NZr in Fm-3m, point defect $\mathrm{B_{i}}$, B_N plus the kicked-out N atom, p_B$_{2}$H$_{6}$ = p_H$_{2}$ = 1 bar, competing compounds not considered by r2SCAN+rVV10 on rescaled r2SCAN geometries (remark: not checked against measurements) => log₁₀ c$_{eq}$ (dissolved B atoms per host atom, T = 100 °C) -40.8, log₁₀ c$_{eq}$ (dissolved B atoms per host atom, T = 400 °C) -20.1, log₁₀ c$_{eq}$ (dissolved B atoms per host atom, T = 800 °C) -10.4
VSi2 in P6222, interstitial B, under 1 bar each of B2H6 and H2, if no compound forms by r2SCAN+rVV10 on rescaled r2SCAN geometries (remark: not checked against measurements; beyond the dilute limit, so only a formal value) => log₁₀ c$_{eq}$ (dissolved B atoms per host atom, T = 800 °C) -0.9
Ta2N in P-31m, interstitial B, B takes a site of N and pushes that atom out, under 1 bar each of B2H6 and H2, if no compound forms by PBEsol on rescaled r2SCAN geometries (remark: not checked against measurements; the lowest interstitial has a host atom off its site, which may take a high barrier to reach; in the undisturbed crystal it would dissolve less, bind to vacancies more strongly and perhaps move faster; beyond the dilute limit, so only a formal value) => log₁₀ c$_{eq}$ (dissolved B atoms per host atom, T = 100 °C) 4.0, log₁₀ c$_{eq}$ (dissolved B atoms per host atom, T = 400 °C) 4.5, log₁₀ c$_{eq}$ (dissolved B atoms per host atom, T = 800 °C) 4.9
Mo3Al in Pm-3n, interstitial B, under 1 bar each of B2H6 and H2, if no compound forms by r2SCAN+rVV10 on rescaled r2SCAN geometries (remark: not checked against measurements) => log₁₀ c$_{eq}$ (dissolved B atoms per host atom, T = 100 °C) -26.4, log₁₀ c$_{eq}$ (dissolved B atoms per host atom, T = 400 °C) -12.1, log₁₀ c$_{eq}$ (dissolved B atoms per host atom, T = 800 °C) -5.3